compound & symmetry & theory & density of states within about 0.2 eV of the Fermi level [states/eV per atom] \\
\hline
ordered Zr$_{0.5}$Hf$_{0.5}$Si$_{0.5}$Ge$_{0.5}$ & Pm & RPBE & 0.221 \\